When the reaction BH3* → BH2* + H* on Ru(0001) precovered with 23.6 B per nm² (1.02 nm² cell) is calculated with optB88-vdW//rev-vdW-DF2 (remark: the same calculation in rev-vdW-DF2 missed its lab check on clean surfaces' barriers; the layer has a lower arrangement that the search missed; the saddle has no imaginary mode on a rigid slab; counts from the reactant's rearranged layer; the top may be too high, as its layer is in a higher form than the reactant's; the search may have missed a lower arrangement of the layer), the E_TS − E(gas-phase reactant) is -1.54 eV and the TS energy shift, covered minus clean surface, gas-referenced is 0.90 eV.
When the bond scission of adsorbed Al(CH3)2F that gives Al(CH3)2* and F* on rhodium (100) is calculated with RPBE//rev-vdW-DF2 (remark: only an estimate, as no saddle converged; a reactant or product has no intact minimum), the E_TS − E(gas-phase reactant) is 0.67 eV.
When the dissociation of SiH3N(CH3)2* into N(CH3)2* and SiH3* on the Si-terminated Mo3Si(110) slab precovered by PF3 at 3.7 per nm² (surface cell area 1.35 nm²) is calculated with RPBE//rev-vdW-DF2, the E_TS − E(gas-phase reactant) is 1.85 eV and the TS energy shift, covered minus clean surface, gas-referenced is 1.36 eV.
We ran optB88-vdW//rev-vdW-DF2 on (CH3)2NNH2(a) → N(CH3)2(a) + NH2(a) on iodine-precovered molybdenum (110) at 5.3 I nm⁻² (surface cell area 1.12 nm²) (remark: the same calculation in rev-vdW-DF2 missed its lab check on clean surfaces' barriers; the barrier may be too high, as the path starts above the reactants' lowest state; the layer rearranges into a higher form than its reference, and a lower one may exist; any barrier to entering the layer is left out) and found that its E_TS − E(gas-phase reactant) is -0.25 eV.
We ran RPBE//rev-vdW-DF2 on the dissociation of adsorbed Ir(CH2CHCH2)3 into adsorbed Ir(CH2CHCH2)2(CH2CHCH) and H on H-precovered Ir(211) (5.5 H atoms per nm²) (surface cell area 1.82 nm²) (remark: the barrier may be too high, as the path starts above the reactants' lowest state; any barrier to entering the layer is left out) and found that its E_TS − E(gas-phase reactant) is -0.14 eV.